Calculated properties

* monoclinic beryllium thallium bromide (BeTlBr3) (C2/m), (0 0 1) slab, t_film = 21.7 Å: DFT-HSE06 surface energy γ 0.02 J m-2
* (1 1 0) orthorhombic Mo-Pt compound MoPt surface (Pmma), t_film = 7.0 Å: MEAM (force field) surface energy γ 2.65 J m-2